Q: What does DFT-r2SCAN give for Sr₂NiPt₃Sn₄ (P4̄m2, #115)?
A: The density is 9.47 g/cm³.

Task: estimate the DFT-r2SCAN result for Sr₂CuF₆ (Pba2, #32).
Answer: density 4.34 g/cm³
When Sr2CuF6 (P-4b2) is measured, the density is 4.36 g/cm³ (X-ray density, X-ray powder diffraction).

Task: estimate the DFT-r2SCAN result for UPtSn (P6̄2m, #189).
Answer: density 13.5 g/cm³

Q: What does DFT-r2SCAN give for Na₂Li₂B₂O₅ (Cmcm, #63)?
A: The density is 2.46 g/cm³.

Q: What does r2SCAN+rVV10 give for WMo₂Se₂S₄ (P6̄m2, #187)?
A: The density is 6.27 g/cm³.

Q: What does DFT-r2SCAN give for ScTi₂SnC (P4/mmm, #123)?
A: The density is 5.53 g/cm³.

Q: What does r2SCAN+U give for RbCrF₅ (Pmc2₁, #26)?
A: The density is 3.59 g/cm³.

Task: estimate the DFT-r2SCAN result for YCo4B (P6/mmm).
Answer: density 7.54 g/cm³

Q: What does r2SCAN+U give for Ca₂NiCoO₆ (I4/m, #87)?
A: The density is 4.70 g/cm³.

Q: What does r2SCAN+rVV10 give for BaAg2GeSe3S (Cm)?
A: The density is 5.65 g/cm³.

Q: What does DFT-r2SCAN give for Mn₈N (I4/mmm, #139)?
A: The density is 6.15 g/cm³.

Task: estimate the r2SCAN+rVV10 result for BiCuP₂Se₆ (P3̄1c, #163).
Answer: density 5.45 g/cm³

Q: What does DFT-r2SCAN give for Sr2Au4In3Ge (P-4m2)?
A: The density is 9.42 g/cm³.

Q: What does DFT-r2SCAN give for Sr₂Au₃Ga₄Ge (P4̄m2, #115)?
A: The density is 8.69 g/cm³.

Q: What does DFT-r2SCAN give for Sr₂Pb₂ErCu₃O₈ (P4/mmm, #123)?
A: The density is 7.88 g/cm³.

Task: estimate the DFT-r2SCAN result for ScPd₂Zn₂ (C2/m, #12) (remark: elastically unstable).
Answer: density 8.15 g/cm³

Task: estimate the DFT-r2SCAN result for InGaSn (I4mm, #107) (remark: elastically unstable).
Answer: density 7.01 g/cm³

Task: estimate the r2SCAN+U result for Fe₅O₇ (Cm, #8).
Answer: density 5.54 g/cm³

Task: estimate the DFT-r2SCAN result for Au₄Zn₂AlSn (R3̄m, #166) (remark: elastically unstable).
Answer: density 12.3 g/cm³

Task: estimate the DFT-r2SCAN result for Cu₆TaO₈ (I422, #97).
Answer: density 6.02 g/cm³

Task: estimate the r2SCAN+U result for melilite Sr₂CoGe₂O₇.
Answer: density 4.58 g/cm³

Task: estimate the DFT-r2SCAN result for Sc₂PtGa₂ (P4/mbm, #127).
Answer: density 7.93 g/cm³

Q: What does DFT-r2SCAN give for Ba(BF4)F (Pmn21)?
A: The density is 4.25 g/cm³.

Task: estimate the DFT-r2SCAN result for Pd4Ag3Te (I4/mmm) (remark: elastically unstable).
Answer: density 10.9 g/cm³